Computed values

r2SCAN run on Cs2 O7 Sr1 Ta2 [R-3m] finished: theoretical density = 4.61 g/cm^3, decomposition energy ΔEd (compound minus competing phases) = 123 meV per atom, cohesive energy = 6.08 eV/atom
r2SCAN run on Be6 Li1 P6 Sc2 [P-31m] finished: theoretical density = 2.65 g/cm^3, decomposition energy ΔEd (compound minus competing phases) = -3 meV per atom, cohesive energy = 4.29 eV/atom, density of states at the Fermi energy = 0.19 per eV per atom
r2SCAN run on Ca1 N2 Zn2 [P-3m1] finished: theoretical density = 5.39 g/cm^3, decomposition energy ΔEd (compound minus competing phases) = -96 meV per atom, cohesive energy = 3.47 eV/atom
r2SCAN run on H4 Rh1 Sr2 [I4/mmm] finished: theoretical density = 4.34 g/cm^3, decomposition energy ΔEd (compound minus competing phases) = -2 meV per atom, cohesive energy = 3.26 eV/atom, density of states at the Fermi energy = 0.30 per eV per atom
r2SCAN run on B2 F8 Li1 Na1 [Pmma] finished: theoretical density = 2.45 g/cm^3, decomposition energy ΔEd (compound minus competing phases) = 14 meV per atom, cohesive energy = 5.00 eV/atom
r2SCAN+rVV10 run on Ga1 I2 La2 [P-3m1] finished: theoretical density = 5.39 g/cm^3, cohesive energy = 4.10 eV/atom, density of states at the Fermi energy = 0.462 per eV per atom
r2SCAN run on Mg2InGa3 [Cmmm] finished: theoretical density = 5.27 g/cm^3, decomposition energy ΔEd (compound minus competing phases) = 92 meV per atom, cohesive energy = 2.44 eV/atom, density of states at the Fermi energy = 0.35 per eV per atom
r2SCAN+rVV10 run on Na1 Se4 Tl3 [P4/mcc] finished: theoretical density = 7.34 g/cm^3, decomposition energy ΔEd (compound minus competing phases) = 9 meV per atom, cohesive energy = 2.89 eV/atom
r2SCAN+rVV10 run on Bi1 Na1 [Pm-3m], spin-paired calculation finished: theoretical density = 7.05 g/cm^3, cohesive energy = 2.14 eV/atom, density of states at the Fermi energy = 0.384 per eV per atom; vs experiment: Bi1 Na1 (P4/mmm): density = 6.65 g/cm³ (X-ray)
r2SCAN run on La1 Lu1 Ru2 Sc4 [Cm] finished: theoretical density = 6.32 g/cm^3, cohesive energy = 4.92 eV/atom, density of states at the Fermi energy = 0.82 per eV per atom
r2SCAN+rVV10 run on SrAs [R-3m] finished: theoretical density = 4.42 g/cm^3, decomposition energy ΔEd (compound minus competing phases) = 56 meV per atom, cohesive energy = 3.74 eV/atom, density of states at the Fermi energy = 0.34 per eV per atom
r2SCAN run on Nb6 Sn1 Te1 [Pm-3] finished: theoretical density = 9.05 g/cm^3, decomposition energy ΔEd (compound minus competing phases) = -32 meV per atom, cohesive energy = 5.79 eV/atom, density of states at the Fermi energy = 0.32 per eV per atom